Crystal; System; Theory; Remark; Interatomic Br-Zn distance in the activated complex (bond made by the reaction) [Å]; Interatomic S-O distance in the activated complex (bond made by the reaction) [Å]; r(S-Br) at the TS, bond broken [Å]; Lower limit of the imaginary vibrational frequency at the transition state [cm^-1]
pristine wurtzite ZnO(10-10); ligand transfer O* + SOBr2 → O-SOBr* + Br*, which hands Br to a top Zn atom (originally bonded to 3 O), lateral cell area of 1.34 nm²; r²SCAN+rVV10; "other bonds change too; the saddle covers only a later part of the step"; 3.01; 1.53; 2.89; 18